Simulation summary

Task: estimate the PBEsol result for NaLaTi$_{2}$O$_{6}$ (I$\bar{4}$2m, tetragonal) (+4.5% [110]/[001] shear strain).
Answer: nearest-neighbor distance averaged over all atoms 2.020 angstrom, minimum first-shell distance around O 1.887 angstrom and longest O bond length in the first coordination shell 2.008 angstrom

Q: What does PBEsol give for a two-dimensional crystal of ordered WTe$_{0.5}$Se$_{1.5}$?
A: The nearest-neighbor distance averaged over all atoms is 2.555 angstrom, the out-of-plane distance between the outermost atoms is 3.560 angstrom, the unit-cell edge length a is 3.328 angstrom, the lattice constant b is 5.751 angstrom and the avg. NN distance at the Te site (3 neighbors) is 2.705 angstrom.

Task: estimate the rev-vdW-DF2 result for ScGe$_{2}$GaTe$_{5}$ (P3m1, trigonal) (constrained to the ScGe$_{2}$SbTe$_{5}$ lattice).
Answer: nearest-neighbor distance averaged over all atoms 2.882 angstrom and avg. NN distance at the Ga site (6 neighbors) 3.004 angstrom

Task: estimate the r²SCAN result for Te$_{3}$MoO$_{12}$ (P4/mmm, tetragonal) (remark: doubtful).
Answer: nearest-neighbor distance averaged over all atoms 1.880 angstrom

Task: estimate the PBEsol result for TiHfCN (Cm) (+1.5% uniaxial strain along [010], other dimensions held).
Answer: nearest-neighbor distance averaged over all atoms 2.175 angstrom, minimum first-shell distance around Ti 2.123 angstrom and longest Ti bond length in the first coordination shell 2.248 angstrom

Q: What does PBE give for BiRuFe$_{2}$O$_{6}$ (R3, rhombohedral) (+3.6% [0001]/[1$\bar{1}$00] shear strain)?
A: The nearest-neighbor distance averaged over all atoms is 1.990 angstrom, the minimum first-shell distance around O is 1.923 angstrom and the longest O bond length in the first coordination shell is 2.373 angstrom.

Q: What does PBEsol give for LiFeBiNbO$_{6}$ (Pm, monoclinic) (constrained to the LiScBiNbO$_{6}$ lattice)?
A: The nearest-neighbor distance averaged over all atoms is 1.948 angstrom and the avg. NN distance at the Fe site (6 neighbors) is 2.081 angstrom.

Q: What does PBE give for VCoSi (F$\bar{4}$3m, cubic) (uniaxially strained by +3% along [001], zero transverse strain)?
A: The nearest-neighbor distance averaged over all atoms is 2.369 angstrom, the minimum first-shell distance around Co is 2.369 angstrom and the longest Co bond length in the first coordination shell is 2.369 angstrom.

Task: estimate the PBE result for alpha-Si3N4 (P31c) (+1% biaxial strain in the (0001) plane, other dimensions held).
Answer: nearest-neighbor distance averaged over all atoms 1.749 angstrom, minimum first-shell distance around N 1.743 angstrom and longest N bond length in the first coordination shell 1.770 angstrom

Q: What does PBE+D3(BJ) give for ZrTi$_{2}$SnTe$_{8}$ (C2/m, monoclinic) (uniaxially strained by -2.25% along [010], zero transverse strain)?
A: The nearest-neighbor distance averaged over all atoms is 2.787 angstrom, the minimum first-shell distance around Sn is 2.932 angstrom and the longest Sn bond length in the first coordination shell is 2.951 angstrom.

Task: estimate the PBEsol result for ordered Ga$_{0.75}$Al$_{0.25}$As (Pm, monoclinic) (+2% biaxial strain in (001), no Poisson relaxation).
Answer: nearest-neighbor distance averaged over all atoms 2.489 angstrom, minimum first-shell distance around Ga 2.488 angstrom and longest Ga bond length in the first coordination shell 2.502 angstrom

Q: What does PBE+D3(BJ) give for NiPS$_{3}$ (C2/m, monoclinic) (uniaxially strained by +3.6% along [010], zero transverse strain) (remark: not the ground state)?
A: The nearest-neighbor distance averaged over all atoms is 2.129 angstrom, the minimum first-shell distance around S is 2.053 angstrom and the longest S bond length in the first coordination shell is 2.062 angstrom.

Q: What does LDA give for AgLiTaNbO$_{6}$ (R3, rhombohedral) (constrained to the NaLiTaNbO$_{6}$ lattice)?
A: The nearest-neighbor distance averaged over all atoms is 1.964 angstrom and the avg. NN distance at the Ag site (6 neighbors) is 2.467 angstrom.

Task: estimate the r²SCAN result for cubic Laves phase Au$_{2}$Pb (+1.6% (001) biaxial strain).
Answer: nearest-neighbor distance averaged over all atoms 2.992 angstrom, minimum first-shell distance around Pb 3.294 angstrom and longest Pb bond length in the first coordination shell 3.500 angstrom

Q: What does PBE give for In4GaPAs4 (I4mm) (-4.5% uniaxial strain along [100], other dimensions held)?
A: The nearest-neighbor distance averaged over all atoms is 2.710 angstrom, the minimum first-shell distance around P is 2.535 angstrom and the longest P bond length in the first coordination shell is 2.836 angstrom.

Task: estimate the r2SCAN+D3(BJ) result for Ge2O3H2 (R-3) (+0.75% shear strain between [11-20] and [1-100]).
Answer: nearest-neighbor distance averaged over all atoms 1.611 angstrom, minimum first-shell distance around Ge 1.492 angstrom and longest Ge bond length in the first coordination shell 1.509 angstrom